Computed values

crystal & case & theory & remark & result \\
\hline
bare Ir(111) surface & band of the antisymmetric N-C stretch of CH3 bonded to N (mixed with the rock of CH3 bonded to N; the lower in wavenumber of 2 such; one mode per cell) at the reacting site after the step SiMe3* → SiMe2* + Me* (earlier: SiMe3(NMe2) dissociates at its bond to NMe2), 1.0 nm² supercell & rev-vdW-DF2 & such values missed their lab check in r2SCAN+rVV10; the product may have lower forms & harmonic vibrational frequency 983 1/cm \\
clean (110) surface of AlAs & reaction GaCl3(g) → GaCl2* + Cl* (dissociative adsorption; GaCl2 goes to the As atom and Cl to the Al atom) at two bonded surface atoms (bare Al and bare As), 1.36 nm² surface cell & HSE06-D3(BJ)//r2SCAN+rVV10 & r2SCAN+rVV10 missed its lab check on barriers; other bonds change too; the saddle may be that of another motion & E$_a$ (reverse) 0.25 eV \\
aminated m-HfO$_2$(001) surface with bridging NH$_2$ and bridging OH coverages of 3.8 and 3.8 nm⁻², respectively & surface Hf atom (bonded to 5 O and N, and to O of the adsorbate; 1.1 Å below the adsorbate-free surface's top heavy atom) beside intact adsorbed O3, surface coverage 0.95 nm⁻² & r2SCAN ΔSCF on r2SCAN+rVV10 geometries & its lab check passed, but had no case like this; the surface is metastable, as it has a lower form; its calibration, in a metal, may not carry over; at best metastable, as a reacted form is lower; a bond of the surface opens; less sure for a transition metal in a compound & Hf 4f7/2 core-level binding energy (CLBE, from the surface's pre-adsorption vacuum level, aligned to one measured peak) 20.56 eV \\
the aqueous equilibrium [Ge(C6H4O2)(OH)4]²⁻ + C6H6O2 ⇌ [Ge(C6H4O2)2(OH)2]²⁻ + 2 H2O & ligand, in any protonation state: catecholate & PBE0-D3(BJ)/SMD//B3LYP-D4 with no outer waters & not checked against measurements, and ωB97M-V/SMD's mean absolute error on binding constants is 9.3 log units & log10 equilibrium constant (25 °C) 11.4 \\
reaction Al(CH3)3* → Al(CH3)2* + CH3* on Rh(111) precovered with 1.3 hfac per nm² & 1.57 nm² cell, hfac: hexafluoroacetylacetonate & harmonic transition-state theory on optB88-vdW//rev-vdW-DF2 & the same calculation in rev-vdW-DF2 missed its lab check on clean surfaces' barriers; an adsorbed state may be short-lived; may be too fast, as any rise to the separated fragments isn't counted & log10 of the forward rate coefficient in s⁻¹ at 200 °C 11.8; log10 of the forward rate coefficient in s⁻¹ at 300 °C 11.9; log10 of the forward rate coefficient in s⁻¹ at 400 °C 12.0 \\
aqueous [Bi(NH2OH)(OH)(H2O)6]²⁺ & distorted dodecahedral, singlet, ligand bound by 1 amine N, protonated at O on N; ligand, in any protonation state: hydroxylamine & B3LYP-D4/C-PCM with no outer waters & - & highest vibrational wavenumber in the harmonic approximation 3844 1/cm \\
nickel segregated at the Cu(111)∥N-terminated wz-AlN(000$\bar{1}$) coincidence interface & on the most strongly compressed Cu site, 0.72 nm²/solute, 13:9 matched surface cells, rotated 13.9°, AlN strained by -2.2%/-2.2% & r2SCAN & not checked against measurements; an idealized interface, with no sites tried inside the AlN; the cell's two interfaces act on each other across the thin layer & energy of the segregated solute minus that of the solute on a substitutional site in bulk Cu -0.06 eV \\
gas-phase TS for protolytic formation of SnF$_4$ from Sn(CH$_3$)F$_3$ and HF with release of CH$_4$ & singlet PES & ωB97X-D3(BJ) & - & length of the breaking Sn–C bond 2.29 angstrom; Mayer bond order of the scissile tin–carbon bond 0.70; length of the breaking H–F bond 1.23 angstrom; Mayer bond order of the scissile hydrogen–fluorine bond 0.36; r(Sn–F) for the bond being formed 2.09 angstrom; Sn–F Mayer bond order (forming bond) 0.48 \\